Computed values

| crystal | symmetry | system | functional | remark | result |
|---|---|---|---|---|---|
| La3LuSc2O9 | P3m1 | -3% biaxial strain in the (0001) plane, other dimensions held | SevenNet-0 (machine-learned potential) | - | strain-induced change in total energy 27.66 meV/atom; mean in-plane stress (negative in compression) -11.16 GPa |
| Mn3Rh | P-4m2, No. 115 | shear strain of +5.4% between the [001] and [110] directions | MACE-MPA-0 (machine-learned potential) | - | strain-induced change in total energy 15.15 meV/atom; τ 7.052 GPa |
| Sr5Cu | P4/mmm, No. 123 | - | r²SCAN | - | density of states within about 0.2 eV of the Fermi energy 1.059 states/eV per atom |
| Cd2HgZnS4 | Pm, No. 6 | biaxially strained by +3% in the (001) plane | SevenNet-l3i5+D3(BJ) (machine-learned potential) | - | strain-induced change in total energy 9.963 meV/atom; mean in-plane stress (negative in compression) 2.242 GPa |
| InGa2 | I4/mmm | - | GGA-PBEsol | - | single-crystal elastic constant C11 56.97 GPa; single-crystal elastic constant C12 55.95 GPa; single-crystal elastic constant C13 52.15 GPa; single-crystal elastic constant C33 51.06 GPa; single-crystal elastic constant C44 8.76 GPa |
| VSnSe4 | C2/m, No. 12 | - | r²SCAN+rVV10 | - | magnetic moment per atom 0.18 Bohr magnetons per atom |
| Ba5Sr3Ca2Zn2 | I4mm, No. 107 | I4mm chemical order, 53% hetero-pairs | HSE | doubtful: it includes the strain energy of another functional's geometry | energy difference ΔE with respect to the Imm2 ordered configuration 12.53 meV/atom |
| InBi | P4/mmm, No. 123 | - | LDA | doubtful | average vF 8.311 10⁵ m/s |